Computed values

[SCAN+rVV10] Ru3 Si1 (Fm3̄m): V/N = 13.3 Å^3/atom
[PBEsol] Sr3Ga2As4 (C2/m), -0.5% uniaxial strain along [010]: V/N = 25.7 Å^3/atom
[r2SCAN] C3 In4 (R3̄m): V/N = 17.0 Å^3/atom
[rVV10] bcc Ar: V/N = 34.3 Å^3/atom
[PET-OMAD-S (machine-learned potential)] Au2 C3 S3 (P1̄): V/N = 17.7 Å^3/atom
[MACE-MPA-0 (machine-learned potential)] VWZn (P3m1): V/N = 14.6 Å^3/atom
[r2SCAN+D3(BJ)] Pt1 S4 Se2 Ta2 (C2/m), under 1.5 GPa: V/N = 19.5 Å^3/atom
[PBEsol] Fe1 Lu3 O6 (Cmc2₁): V/N = 12.4 Å^3/atom